Computed values

gas-phase dissociative ionization e⁻ + HfF4(OMe2) → HfF3(OMe2) + F⁺ + 2 e⁻ by B2GP-PLYP-D3(BJ)//ωB97X-D3(BJ) (remark: not checked against measurements) -> thermodynamic threshold (T = 0 K) 24.40 eV
clean (100) surface of TiN, surface N atom (bonded to 5 Ti, and to Hf of the adsorbate; 0.3 Å above the adsorbate-free surface's top heavy atom) beside intact adsorbed HfCp(NMe2)3, at a coverage of 0.86/nm² by RPBE ΔSCF on r²SCAN+rVV10 geometries (remark: its lab check passed, but had no case like this) -> BE(N 1s) relative to the Fermi edge with single-line experimental calibration 397.33 eV, nitrogen 1s core-electron binding energy shift (ΔCEBE) from the same level in the substrate 0.11 eV
bare (0001) β-Si₃N₄, surface Si atom (bonded to 3 N, and to O of the adsorbate; 1.6 Å below the adsorbate-free surface's top heavy atom) beside adsorbed atomic O, at a coverage of 0.67/nm² by r²SCAN+rVV10 (remark: the surface is metastable, as it has a lower form; a bond of the surface opens) -> length of the shortest silicon–nitrogen bond 1.72 Å, max. Si-N bond distance 1.77 Å, r(Si_surf–O_ads) 1.67 Å
the gas-phase reaction ZnCl(NHEt) → ZnHCl + HN=CHMe by transition-state theory on ωB97M-V//PBE0-D3(BJ) (remark: not checked against measurements) -> log10 of the high-pressure-limit rate constant in s⁻¹ at 200 °C -6.5, log10 of the high-pressure-limit rate constant in s⁻¹ at 300 °C -3.1, log10 of the high-pressure-limit rate constant in s⁻¹ at 400 °C -0.7